{"formula": "A15 Nb₃Si", "case": "biaxially strained by -2.4% in the (111) plane", "xc": "PBEsol", "589 nm reflectivity [%]": 56.38, "index of refraction n for 589 nm light": 3.641, "absorption index k at 589 nm": 3.442, "index of refraction n for 193 nm light": 1.886, "absorption index k at 193 nm": 2.488}
{"formula": "Mo3 Ta4", "sg": "I4/mmm, tetragonal", "case": "+1% uniaxial deformation along [100]", "xc": "PBEsol", "589 nm reflectivity [%]": 56.73, "index of refraction n for 589 nm light": 3.494, "absorption index k at 589 nm": 3.478, "index of refraction n for 193 nm light": 1.014, "absorption index k at 193 nm": 3.127}
{"formula": "Ge1 Mg1 Se3", "sg": "Pnma, orthorhombic", "xc": "SG4", "589 nm reflectivity [%]": 37.76, "index of refraction n for 589 nm light": 2.736, "absorption index k at 589 nm": 1.905, "index of refraction n for 193 nm light": 1.584, "absorption index k at 193 nm": 2.274}
{"formula": "Ni3 W1", "sg": "P6₃/mmc, hexagonal", "case": "biaxially strained by +1.2% in the (112̄0) plane", "xc": "PBEsol", "589 nm reflectivity [%]": 66.14, "index of refraction n for 589 nm light": 5.036, "absorption index k at 589 nm": 4.801, "index of refraction n for 193 nm light": 1.068, "absorption index k at 193 nm": 2.247}
{"formula": "AlB2Sb3", "sg": "P63mc", "xc": "r²SCAN", "589 nm reflectivity [%]": 35.89, "index of refraction n for 589 nm light": 3.968, "absorption index k at 589 nm": 0.281, "index of refraction n for 193 nm light": 1.227, "absorption index k at 193 nm": 2.728}
{"formula": "Bi2 F1 In1 O4", "sg": "C2/m, monoclinic", "xc": "HSE06+BSE", "589 nm reflectivity [%]": 18.78, "index of refraction n for 589 nm light": 2.530}
{"formula": "Hf5 Si3", "sg": "P6₃/mcm, hexagonal", "xc": "LDA", "589 nm reflectivity [%]": 52.42, "index of refraction n for 589 nm light": 3.457, "absorption index k at 589 nm": 3.033, "index of refraction n for 193 nm light": 2.085, "absorption index k at 193 nm": 2.689}
{"formula": "B4 Co3 Fe4 Pd1", "sg": "Amm2, orthorhombic", "xc": "PBEsol", "589 nm reflectivity [%]": 56.25, "index of refraction n for 589 nm light": 3.272, "absorption index k at 589 nm": 3.416, "index of refraction n for 193 nm light": 1.615, "absorption index k at 193 nm": 1.982}
{"formula": "Ca2 Ge1 Se4", "sg": "Cmmm, orthorhombic", "xc": "HLE17", "589 nm reflectivity [%]": 18.28, "index of refraction n for 589 nm light": 2.432, "absorption index k at 589 nm": 0.354, "index of refraction n for 193 nm light": 1.793, "absorption index k at 193 nm": 2.390}
{"formula": "Cs3H2F", "sg": "Cmcm", "xc": "PBE0", "589 nm reflectivity [%]": 5.695, "index of refraction n for 589 nm light": 1.627, "absorption index k at 589 nm": 0.000, "index of refraction n for 193 nm light": 1.752, "absorption index k at 193 nm": 0.269}
{"formula": "TiCoSi", "sg": "Pnma", "case": "+1% uniaxial strain along [100]", "xc": "r²SCAN", "589 nm reflectivity [%]": 55.39, "index of refraction n for 589 nm light": 3.710, "absorption index k at 589 nm": 3.329, "index of refraction n for 193 nm light": 1.716, "absorption index k at 193 nm": 1.869}
{"formula": "high-pressure clinoenstatite (magnesium metasilicate)", "case": "biaxially strained by +2% in the (100) plane", "experimental value": "unstrained MgSiO3 (enstatite): refractive index 1.65 (approximate average index)", "xc": "r²SCAN", "589 nm reflectivity [%]": 6.032, "index of refraction n for 589 nm light": 1.651, "absorption index k at 589 nm": 0.000, "index of refraction n for 193 nm light": 1.880, "absorption index k at 193 nm": 0.059}